Calculated properties

| crystal | space group | case | method | remark | surface energy [J/m2] |
|---|---|---|---|---|---|
| Hf$_{3}$Ge$_{2}$(1 0 0) surface | P4/mbm | 3.6 Å slab | GGA-PBEsol | - | 2.40 |
| ordoñezite (ZnSb$_{2}$O$_{6}$) | - | (0 0 1) surface plane, 18.7 Å slab | PBE+D3 | doubtful: it includes the strain energy of another functional's geometry | 1.96 |